DFT results

At the revPBE0 level, trigonal I6 Mg1 Rh1 Tl1 [P312] shows an elastic stiffness constant C33 of 12.49 GPa, an elastic stiffness constant C44 of 4.16 GPa, a VRH Poisson's ratio of 0.291, a longitudinal sound speed in the polycrystalline material of 2.040 km s⁻¹, a speed of sound (shear waves, polycrystal) of 1.108 km s⁻¹ and a Debye temperature from elastic constants of 106.4 K.
At the GGA-PBEsol level, rhombohedral Mo6 W1 [R3̄m] shows an elastic stiffness constant C33 of 431.5 GPa, an elastic stiffness constant C44 of 141.4 GPa, a VRH Poisson's ratio of 0.307, a longitudinal sound speed in the polycrystalline material of 6.233 km s⁻¹, a speed of sound (shear waves, polycrystal) of 3.289 km s⁻¹ and a Debye temperature from elastic constants of 440.2 K.
At the DFT-LDA level, tetragonal B1 Ga1 P2 [P4̄m2] shows an elastic stiffness constant C33 of 239.2 GPa, an elastic stiffness constant C44 of 105.2 GPa, a VRH Poisson's ratio of 0.208, a hardness (Vickers, empirical estimate) of 13.36 GPa, a longitudinal sound speed in the polycrystalline material of 7.854 km s⁻¹ and a speed of sound (shear waves, polycrystal) of 4.768 km s⁻¹.
In the lab, ZrO2 (phase not stated) at ambient pressure shows a longitudinal speed of sound of 7020 m/s, or 7.02 km/s (ceramic, sample density 5.70 g/cm3) and a transverse speed of sound of 3660 m/s (ceramic, sample density 5.70 g/cm3). In the lab, ZrO2 (tetragonal, P42/nmc) at ambient pressure shows a Poisson's ratio of 0.31 (TZP ceramic). At the r²SCAN level, tetragonal zirconium(IV) oxide (pressurized to 5 GPa) shows an elastic stiffness constant C33 of 347.0 GPa, an elastic stiffness constant C44 of 46.00 GPa, a VRH Poisson's ratio of 0.315, a longitudinal sound speed in the polycrystalline material of 7.354 km s⁻¹, a speed of sound (shear waves, polycrystal) of 3.822 km s⁻¹ and a Debye temperature from elastic constants of 572.1 K.
According to GGA-PBEsol, hexagonal Ni1 Sc1 Sn1 [P6₃mc] has an elastic stiffness constant C33 of 111.0 GPa, an elastic stiffness constant C44 of 61.02 GPa, a direction-averaged Drude plasma frequency of 4.089 eV, a Drude plasma frequency for light polarized in the basal plane of 3.656 eV, a ħω_p,c of 4.839 eV and a ⟨ρλ⟩ (orientational average) of 11.51 10⁻¹⁶ Ω m².
According to GGA-PBEsol, rhombohedral Ca1 O6 Se1 Zn2 [R3] has an elastic stiffness constant C33 of 200.0 GPa, an elastic stiffness constant C44 of 55.87 GPa, a VRH Poisson's ratio of 0.327, a longitudinal sound speed in the polycrystalline material of 6.518 km s⁻¹, a speed of sound (shear waves, polycrystal) of 3.304 km s⁻¹ and a Debye temperature from elastic constants of 496.0 K.
At the GGA-PBEsol level, tetragonal Ag3 Ge1 Y1 [P4mm] shows an elastic stiffness constant C33 of 125.7 GPa, an elastic stiffness constant C44 of 35.34 GPa, a direction-averaged Drude plasma frequency of 4.502 eV, a Drude plasma frequency for light polarized in the basal plane of 4.233 eV, a ħω_p,c of 4.998 eV and a ⟨ρλ⟩ (orientational average) of 13.66 10⁻¹⁶ Ω m².
According to GGA-PBEsol, BaCaPI [R3m] has an elastic stiffness constant C33 of 50.00 GPa, an elastic stiffness constant C44 of 18.30 GPa, a VRH Poisson's ratio of 0.266, a longitudinal sound speed in the polycrystalline material of 3.661 km s⁻¹, a speed of sound (shear waves, polycrystal) of 2.068 km s⁻¹ and a Debye temperature from elastic constants of 212.7 K.
According to GGA-PBEsol, hexagonal Ga1 Hf1 Pd1 [P6̄m2] has an elastic stiffness constant C33 of 155.9 GPa, an elastic stiffness constant C44 of 57.11 GPa, a frequency of the highest optical mode at Γ in the computed cell of 238.3 cm⁻¹, a VRH Poisson's ratio of 0.323, a longitudinal sound speed in the polycrystalline material of 4.383 km s⁻¹ and a speed of sound (shear waves, polycrystal) of 2.241 km s⁻¹.
At the GGA-PBEsol level, rhombohedral Ag1 Al4 Cu1 [R3̄m] shows an elastic stiffness constant C33 of 168.8 GPa, an elastic stiffness constant C44 of 46.12 GPa, a direction-averaged Drude plasma frequency of 7.589 eV, a Drude plasma frequency for light polarized in the basal plane of 7.685 eV, a ħω_p,c of 7.394 eV and a ⟨ρλ⟩ (orientational average) of 10.03 10⁻¹⁶ Ω m².
According to GGA-PBEsol, trigonal Al3 In1 P2 Sb2 [P3m1] has an elastic stiffness constant C33 of 129.1 GPa, an elastic stiffness constant C44 of 25.41 GPa, a VRH Poisson's ratio of 0.283, a hardness (Vickers, empirical estimate) of 4.768 GPa, a longitudinal sound speed in the polycrystalline material of 5.093 km s⁻¹ and a speed of sound (shear waves, polycrystal) of 2.801 km s⁻¹.
According to GGA-PBEsol, hexagonal Bi1 Sb1 Sc2 [P6₃/mmc] has an elastic stiffness constant C33 of 106.0 GPa, an elastic stiffness constant C44 of 58.48 GPa, a VRH Poisson's ratio of 0.279, a longitudinal sound speed in the polycrystalline material of 4.107 km s⁻¹, a speed of sound (shear waves, polycrystal) of 2.276 km s⁻¹ and a Debye temperature from elastic constants of 256.2 K.
At the GGA-PBEsol level, Ti6CSb2 [P-62m] shows an elastic stiffness constant C33 of 204.5 GPa, an elastic stiffness constant C44 of 94.87 GPa, a VRH Poisson's ratio of 0.274, a longitudinal sound speed in the polycrystalline material of 6.210 km s⁻¹, a speed of sound (shear waves, polycrystal) of 3.463 km s⁻¹ and a Debye temperature from elastic constants of 458.1 K.
According to GGA-PBEsol, trigonal C2 N1 Zr3 [P3̄m1] has an elastic stiffness constant C33 of 469.5 GPa, an elastic stiffness constant C44 of 192.4 GPa, a VRH Poisson's ratio of 0.202, a longitudinal sound speed in the polycrystalline material of 8.414 km s⁻¹, a speed of sound (shear waves, polycrystal) of 5.144 km s⁻¹ and a Debye temperature from elastic constants of 729.6 K.
At the GGA-PBEsol level, trigonal Ag1 F6 K1 Si1 [P312] shows an elastic stiffness constant C33 of 22.69 GPa, an elastic stiffness constant C44 of 9.23 GPa, a VRH Poisson's ratio of 0.344, a longitudinal sound speed in the polycrystalline material of 3.380 km s⁻¹, a speed of sound (shear waves, polycrystal) of 1.649 km s⁻¹ and a Debye temperature from elastic constants of 218.5 K.
At the GGA-PBEsol level, tetragonal Sc4 Zn1 Zr1 [P4/mmm] shows an elastic stiffness constant C33 of 94.47 GPa, an elastic stiffness constant C44 of 53.63 GPa, a direction-averaged Drude plasma frequency of 2.906 eV, a Drude plasma frequency for light polarized in the basal plane of 2.998 eV, a ħω_p,c of 2.713 eV and a ⟨ρλ⟩ (orientational average) of 16.48 10⁻¹⁶ Ω m².
According to GGA-PBEsol, tetragonal La1 Pd4 Rh2 [I4/mmm] has an elastic stiffness constant C33 of 291.0 GPa, an elastic stiffness constant C44 of 53.91 GPa, a VRH Poisson's ratio of 0.359, a longitudinal sound speed in the polycrystalline material of 4.727 km s⁻¹, a speed of sound (shear waves, polycrystal) of 2.216 km s⁻¹ and a Debye temperature from elastic constants of 291.2 K.
At the GGA-PBEsol level, tetragonal Cu1 Hf1 Ta1 [P4/mmm] shows an elastic stiffness constant C33 of 178.5 GPa, an elastic stiffness constant C44 of 80.94 GPa, a direction-averaged Drude plasma frequency of 4.329 eV, a Drude plasma frequency for light polarized in the basal plane of 4.756 eV, a ħω_p,c of 3.311 eV and a ⟨ρλ⟩ (orientational average) of 9.446 10⁻¹⁶ Ω m².
According to GGA-PBEsol, rhombohedral Al2 O6 Sn1 Sr1 [R3̄] has an elastic stiffness constant C33 of 177.5 GPa, an elastic stiffness constant C44 of 31.95 GPa, a frequency of the highest optical mode at Γ in the computed cell of 630.3 cm⁻¹, a VRH Poisson's ratio of 0.273, a longitudinal sound speed in the polycrystalline material of 6.642 km s⁻¹ and a speed of sound (shear waves, polycrystal) of 3.713 km s⁻¹.
At the rVV10 level, tetragonal O1 Sc1 Ti1 [P4/nmm] shows an elastic stiffness constant C33 of 200.1 GPa, an elastic stiffness constant C44 of 99.37 GPa, a VRH Poisson's ratio of 0.279, a longitudinal sound speed in the polycrystalline material of 7.485 km s⁻¹, a speed of sound (shear waves, polycrystal) of 4.146 km s⁻¹ and a Debye temperature from elastic constants of 576.8 K.
At the GGA-PBEsol level, B5Al3P5As3 [P3m1] shows an elastic stiffness constant C33 of 313.1 GPa, an elastic stiffness constant C44 of 50.92 GPa, a VRH Poisson's ratio of 0.245, a hardness (Vickers, empirical estimate) of 10.38 GPa, a longitudinal sound speed in the polycrystalline material of 7.646 km s⁻¹ and a speed of sound (shear waves, polycrystal) of 4.443 km s⁻¹.
According to GGA-PBEsol, rhombohedral HgSiF₆ (mercuric silicofluoride) [R3̄] has an elastic stiffness constant C33 of 58.19 GPa, an elastic stiffness constant C44 of 22.05 GPa, a VRH Poisson's ratio of 0.268, a longitudinal sound speed in the polycrystalline material of 2.796 km s⁻¹, a speed of sound (shear waves, polycrystal) of 1.574 km s⁻¹ and a Debye temperature from elastic constants of 222.8 K.
At the GGA-PBEsol level, rhombohedral La2 Si2 Te1 [R3̄m] shows an elastic stiffness constant C33 of 130.2 GPa, an elastic stiffness constant C44 of 57.97 GPa, a direction-averaged Drude plasma frequency of 4.279 eV, a Drude plasma frequency for light polarized in the basal plane of 5.169 eV, a ħω_p,c of 1.226 eV and a ⟨ρλ⟩ (orientational average) of 18.63 10⁻¹⁶ Ω m².
At the GGA-PBEsol level, hexagonal In1 N2 Ti3 [P6₃/mmc] shows an elastic stiffness constant C33 of 309.9 GPa, an elastic stiffness constant C44 of 119.4 GPa, a VRH Poisson's ratio of 0.227, a longitudinal sound speed in the polycrystalline material of 7.304 km s⁻¹, a speed of sound (shear waves, polycrystal) of 4.340 km s⁻¹ and a Debye temperature from elastic constants of 617.9 K.
According to GGA-PBEsol, tetragonal As1 Ru2 Si1 Y1 [I4mm] has an elastic stiffness constant C33 of 260.6 GPa, an elastic stiffness constant C44 of 79.82 GPa, a direction-averaged Drude plasma frequency of 4.635 eV, a Drude plasma frequency for light polarized in the basal plane of 3.917 eV, a ħω_p,c of 5.811 eV and a ⟨ρλ⟩ (orientational average) of 14.70 10⁻¹⁶ Ω m².
At the GGA-PBEsol level, tetragonal C4 Ti4 V1 [I4/m] shows an elastic stiffness constant C33 of 476.2 GPa, an elastic stiffness constant C44 of 131.3 GPa, a VRH Poisson's ratio of 0.215, a longitudinal sound speed in the polycrystalline material of 9.300 km s⁻¹, a speed of sound (shear waves, polycrystal) of 5.603 km s⁻¹ and a Debye temperature from elastic constants of 836.9 K.
At the GGA-PBEsol level, tetragonal Al2 Ir1 Ru3 Ti2 [I4̄m2] shows an elastic stiffness constant C33 of 396.3 GPa, an elastic stiffness constant C44 of 109.8 GPa, a VRH Poisson's ratio of 0.290, a longitudinal sound speed in the polycrystalline material of 6.322 km s⁻¹, a speed of sound (shear waves, polycrystal) of 3.439 km s⁻¹ and a Debye temperature from elastic constants of 477.4 K.
According to GGA-PBEsol, tetragonal Ag2 Ba1 Ga2 [I4/mmm] has an elastic stiffness constant C33 of 83.59 GPa, an elastic stiffness constant C44 of 21.92 GPa, a VRH Poisson's ratio of 0.346, a longitudinal sound speed in the polycrystalline material of 3.468 km s⁻¹, a speed of sound (shear waves, polycrystal) of 1.684 km s⁻¹ and a Debye temperature from elastic constants of 199.3 K.
According to GGA-PBEsol, trigonal As1 Ga1 Sr1 [P3m1] has an elastic stiffness constant C33 of 54.95 GPa, an elastic stiffness constant C44 of 37.17 GPa, a VRH Poisson's ratio of 0.276, a longitudinal sound speed in the polycrystalline material of 3.902 km s⁻¹, a speed of sound (shear waves, polycrystal) of 2.169 km s⁻¹ and a Debye temperature from elastic constants of 245.0 K.
At the GFN1-xTB (tight binding) level, rhombohedral Ge7 Pb1 [R3] shows an elastic stiffness constant C33 of 84.87 GPa, an elastic stiffness constant C44 of 29.85 GPa, a VRH Poisson's ratio of 0.336, a longitudinal sound speed in the polycrystalline material of 3.828 km s⁻¹, a speed of sound (shear waves, polycrystal) of 1.901 km s⁻¹ and a Debye temperature from elastic constants of 220.6 K.
According to GGA-PBEsol, tetragonal Ba4 O10 Si3 [I4/mmm] has an elastic stiffness constant C33 of 191.7 GPa, an elastic stiffness constant C44 of 55.53 GPa, a VRH Poisson's ratio of 0.279, a longitudinal sound speed in the polycrystalline material of 5.957 km s⁻¹, a speed of sound (shear waves, polycrystal) of 3.301 km s⁻¹ and a Debye temperature from elastic constants of 478.7 K.
According to HSE, hexagonal Ba1 Ni1 [P6₃/mmc] has an elastic stiffness constant C33 of 69.42 GPa, an elastic stiffness constant C44 of 12.94 GPa, a VRH Poisson's ratio of 0.331, a longitudinal sound speed in the polycrystalline material of 2.951 km s⁻¹, a speed of sound (shear waves, polycrystal) of 1.482 km s⁻¹ and a Debye temperature from elastic constants of 164.2 K.